Simulation summary

| compound | space group | system | method | remark | directional harmonic mean hole mass ⟨1/m$_h$*⟩⁻¹ [m₀] |
|---|---|---|---|---|---|
| NaN$_3$ | #166 | under 2.5 GPa | mBJ | - | 2.768 |
| Li6BiSb | Pmmn | 2 + 2 superlattice | r²SCAN | - | 0.281 |
| wurtzite BAs | P63mc | - | GFN1-xTB (tight binding) | - | 0.263 |
| YScInN$_3$ | #156 | - | LAK | doubtful | 0.460 |